Calculated properties

1. the gas-phase dissociative ionization e⁻ + AsFCl → AsCl + F⁺ + 2 e⁻: B2GP-PLYP-D3(BJ)//ωB97X-D3(BJ) (remark: not checked against measurements) reaction threshold energy from thermochemistry at 0 K 21.69 eV
2. the gas-phase dissociative electron attachment e⁻ + ZrCl4(AsH3) → ZrCl3(AsH3)⁻ + Cl: B2GP-PLYP-D3(BJ)//ωB97X-D3(BJ) (remark: not checked against measurements) reaction threshold energy from thermochemistry at 0 K 3.55 eV
3. gas-phase DEA reaction SiF₃Cl + e⁻ → SiF₂Cl + F⁻: r²SCAN-D4//ωB97X-D3(BJ) (remark: not checked against measurements) reaction threshold energy from thermochemistry at 0 K 3.44 eV
4. gas-phase dissociative ionization e⁻ + SbH2(tBu) → SbH(tBu) + H⁺ + 2 e⁻: ωB97M-V//ωB97X-D3(BJ) (remark: not checked against measurements) reaction threshold energy from thermochemistry at 0 K 16.25 eV
5. the gas-phase ion-pair formation e⁻ + PH2(NHtBu) → PH2⁻ + NHtBu⁺ (rearranged) + e⁻: r²SCAN-D4//ωB97X-D3(BJ) (remark: not checked against measurements) reaction threshold energy from thermochemistry at 0 K 6.67 eV
6. the gas-phase dissociative electron attachment e⁻ + ZrEtCl2 → ZrCl2⁻ + C2H5: r²SCAN-D4//ωB97X-D3(BJ) (remark: not checked against measurements) reaction threshold energy from thermochemistry at 0 K 1.52 eV
7. electron-induced cleavage of a free RuCl₂(OH) molecule into neutral RuCl₂, the OH⁺ fragment ion and 2 outgoing electrons: B2GP-PLYP-D3(BJ)//ωB97X-D3(BJ) (remark: not checked against measurements; a ground state's spin is unsure) reaction threshold energy from thermochemistry at 0 K 15.40 eV
8. gas-phase dissociative electron attachment e⁻ + InMePh → InMe + Ph⁻: CCSD(T)//ωB97X-D3(BJ) (remark: not checked against measurements) reaction threshold energy from thermochemistry at 0 K 0.42 eV
9. e + Ir(NO) → NO+ + Ir- + e (ion-pair production, gas phase): ωB97M-V//ωB97X-D3(BJ) (remark: not checked against measurements; includes a large, rough spin-orbit shift) reaction threshold energy from thermochemistry at 0 K 10.14 eV
10. the gas-phase dissociative electron attachment e⁻ + GeMe2(NH2)2 → GeMe(NH2)2⁻ + CH3: B2GP-PLYP-D3(BJ)//ωB97X-D3(BJ) (remark: not checked against measurements) reaction threshold energy from thermochemistry at 0 K 1.96 eV
11. gas-phase ion-pair formation e⁻ + TeHEt → TeH⁻ + C2H5⁺ + e⁻: r²SCAN-D4//ωB97X-D3(BJ) (remark: not checked against measurements) reaction threshold energy from thermochemistry at 0 K 8.23 eV
12. gas-phase dissociative ionization e⁻ + SiMe3Br → SiMe3⁺ + Br + 2 e⁻: ωB97M-V//ωB97X-D3(BJ) (remark: not checked against measurements) reaction threshold energy from thermochemistry at 0 K 10.40 eV